| crystal | symmetry | method | result |
|---|---|---|---|
| C6H13Cl2NO2PtS | No. 2 | r2SCAN+rVV10 | quadrupole coupling size (S) 14.6 MHz; highest NQR line (S) 7.89 MHz |
| HfCo2Pd | P4/mmm | r²SCAN | quadrupole coupling size (Co) 44.9 MHz; highest NQR line (Co) 9.62 MHz; field gradient Vzz (Pd) -7.81 ×10²¹ V/m²; field gradient's asymmetry (Pd) 0.00; quadrupole coupling size (Pd) 125 MHz; highest NQR line (Pd) 37.4 MHz |
| La2Mn2Ge2N | No. 12 | r²SCAN | quadrupole coupling size (Mn) 34.2 MHz; highest NQR line (Mn) 10.2 MHz; field gradient Vzz (Ge) 12.5 ×10²¹ V/m²; field gradient's asymmetry (Ge) 0.07; quadrupole coupling size (Ge) 59.2 MHz; highest NQR line (Ge) 9.86 MHz |
| ordered SrPd2Sb1.5As0.5 | No. 115 | r²SCAN | quadrupole coupling size (As) 93.2 MHz; highest NQR line (As) 46.6 MHz |
| MgNi3Zn2 | No. 123 | r²SCAN | quadrupole coupling size (Zn) 2.74 MHz; highest NQR line (Zn) 0.822 MHz |
| NaTiVS4 | No. 8 | r²SCAN | quadrupole coupling size (Ti) 10.2 MHz; highest NQR line (Ti) 2.19 MHz; field gradient Vzz (V) -6.69 ×10²¹ V/m²; field gradient's asymmetry (V) 0.50; quadrupole coupling size (V) 8.41 MHz; highest NQR line (V) 1.76 MHz |
| SrMnN2 | No. 64 | r²SCAN | quadrupole coupling size (Mn) 36.4 MHz; highest NQR line (Mn) 10.8 MHz |
| Na2Pb(OH)6 | No. 148 | r2SCAN+rVV10 | quadrupole coupling size (H) 0.288 MHz; highest NQR line (H) 0.222 MHz |
| Cs2CuZnCl6 | No. 139 | r2SCAN+U+rVV10 | quadrupole coupling size (Cu) 62.9 MHz; highest NQR line (Cu) 31.4 MHz; field gradient Vzz (Zn) -11.6 ×10²¹ V/m²; field gradient's asymmetry (Zn) 0.00; quadrupole coupling size (Zn) 34.3 MHz; highest NQR line (Zn) 10.3 MHz |
| LuPtAl | Pnma | r²SCAN | quadrupole coupling size (Al) 4.33 MHz; highest NQR line (Al) 1.16 MHz |
| Ti2RuPt | No. 123 | r²SCAN | quadrupole coupling size (Ru) 17.9 MHz; highest NQR line (Ru) 5.38 MHz |
| BiInS3 | Ama2 | r2SCAN+rVV10 | quadrupole coupling size (In) 179 MHz; highest NQR line (In) 29.6 MHz |
| CsAg3Cl4 | No. 65 | r2SCAN+rVV10 | quadrupole coupling size (Cl) 16.5 MHz; highest NQR line (Cl) 9.47 MHz |
| La5Ge3S | No. 193 | r²SCAN | quadrupole coupling size (S) 0.759 MHz; highest NQR line (S) 0.379 MHz |
| Hf2Ni2Ir4B | No. 139 | r²SCAN | quadrupole coupling size (Ni) 7.59 MHz; highest NQR line (Ni) 3.80 MHz; field gradient Vzz (B) 0.69 ×10²¹ V/m²; field gradient's asymmetry (B) 0.00; quadrupole coupling size (B) 0.672 MHz; highest NQR line (B) 0.336 MHz |
| LaRu3B2 | No. 191 | r²SCAN | quadrupole coupling size (Ru) 85.5 MHz; highest NQR line (Ru) 23.5 MHz; field gradient Vzz (B) -0.12 ×10²¹ V/m²; field gradient's asymmetry (B) 0.00; quadrupole coupling size (B) 0.114 MHz; highest NQR line (B) 0.057 MHz |